Computed values

At the rev-vdW-DF2 level, molecularly adsorbed H(acac) on Ir(100) (Hacac: acetylacetone (enol)) shows a ΔE_ZPE upon adsorption of 0 eV, a net Bader charge of the adsorbate of -0.44 e, an adsorption-induced work function shift Δφ for a surface area of 1.19 nm² per adsorbate of -0.91 eV and a largest harmonic frequency of the adsorbed species of 3079 cm^-1.
According to LAK on r²SCAN geometries, an O atom (bonded to 2 Ga and 1 Zn; 2.39 Å from the defect) at an O vacancy (charge +2; the missing O was bonded to 2 Ga and 1 Zn; nearest metals Zn at 2.1 Å, Ga at 2.4 Å, Ga at 2.6 Å, Ga at 2.9 Å and Ga at 3.2 Å) in amorphous Ga-Zn-O with Ga:Zn = 5:1 (remark: such values missed their lab check; a learned potential made the glass) has a ¹⁷O quadrupole coupling C_Q (eQV_zz/h) of 6.47 MHz.
According to r²SCAN+rVV10, the reaction Hf* + 4 Cl* + 4 Htfac(g) → Hf vacancy + Hf(tfac)4(g) + 4 HCl(g) (tfac = trifluoroacetylacetonate) at a top Hf atom (originally bonded to 4 O and 3 Cl) on chlorinated m-HfO2(-111) with 9.2 Cl/nm² (1.31 nm² surface cell) (remark: this method missed its lab check on which materials etch; includes the strain of a crowded layer; may include a rearrangement of the surface) has an overall energy of reaction per atom etched of 0.40 eV.
At the r²SCAN+rVV10//rev-vdW-DF2 level, the reaction CH3CH2I* → CH3CHI* + H* on Ru(0001) precovered with 11.8 F per nm² (1.02 nm² cell) (remark: the same calculation in rev-vdW-DF2 missed its lab check on clean surfaces' barriers; the barrier may be far too high, as the path may not begin at the reactant's lowest pose) shows a reaction barrier measured from the adsorbed reactant of 1.62 eV, a reverse activation barrier from the separately adsorbed products of 0.14 eV and an ETS − E(gas-phase reactant) of 0.19 eV.
At the r²SCAN+rVV10 level, a gain peak (mostly the antisymmetric stretch of H bonded to B and Ge) in the infrared difference spectrum (after less before, reacting groups only, field normal to the surface, 20 cm-1 line width) of the step B2H6(g) → BH3* + BH3(g) (at two bonded surface atoms (bare Ge and bare Ge)) on otherwise H-terminated Si(110) (cell area 1.3 nm²) (remark: the product may have lower forms) shows a harmonic frequency ω of 1389 cm^-1.
At the GGA-PBEsol level, Ag substituting for Al at the Σ5 (310)[001] symmetric tilt grain boundary in L12 Al3Sc (0.95 solute atoms per nm²) (remark: not checked against measurements) shows a lowest segregation energy relative to the same kind of site in bulk Al3Sc (negative if bound) of -0.51 eV.
According to vdW-DF2, (EtCp)2Ru adsorbed on clean Pd(111) (not dissociated, surface concentration 0.95E14 cm-2) (remark: the same calculation in r2SCAN+rVV10 missed its lab check; partly dissociated, with a bond stretched by over 18%) has an adsorption energy, defined as E(adsorbate/surface) − E(surface) − E(free adsorbate) of -0.46 eV.
According to RPBE//rev-vdW-DF2, the reaction CH3NCH2* → CH3NCH* + H* on Si-terminated Mo5Si3(110) (remark: the barrier may be too low, as DFT didn't follow the whole path) has a reaction barrier measured from the adsorbed reactant of 1.13 eV and an ETS − E(gas-phase reactant) of -0.06 eV.